formula & space group & case & theory & remark & result & experiment \\
\hline
HfTi5Rh8In2 & P2/m & - & r²SCAN & doubtful: the cells may differ in a second way, such as a distortion that only some of them made, so their differences needn't come from the stated change & lattice parameter along the a axis 8.061 Å; unit-cell parameter b 4.244 Å; c lattice constant 8.102 Å; interaxial angle β in the conventional cell 116.6 ° & - \\
GaPO2S2 & P1, #1 & neutral copper interstitial, 36-atom supercell, elemental reference states & r²SCAN & - & ΔEf 2.19 eV & - \\
SrCaSCl2 & P2/m, #10 & - & LDA & - & V/N 25.6 Å^3/atom & - \\
LaPtGe3 & P2/m, #10 & - & GGA-PBEsol & - & heat of formation -0.75 eV atom⁻¹ & - \\
Ba2MgSi2O7 & C2/c & Fe substituting for Si, 1 in 8 & GGA-PBEsol & doubtful & calculated largest energy gap near the Fermi level 1.065 eV & Ba2MgSi2O7 (phase not stated): band gap 7.44 eV (approximate, host of Eu-doped phosphor, photoluminescence excitation) \\
wolframite-type indium vanadate & P2/c, #13 & tungsten substitutional on vanadium, 1/4 substitution & GGA-PBEsol & - & energy of substitution 0.31 eV & - \\
PdAg3 & P63/mmc, #194 & zinc substitutional on silver, 1/18 substitution & r²SCAN & - & energy of substitution -0.52 eV & - \\
Rb2TeCl2Br4 & I4/m, #87 & - & r²SCAN+D4 & doubtful & V/N 33.2 Å^3/atom & - \\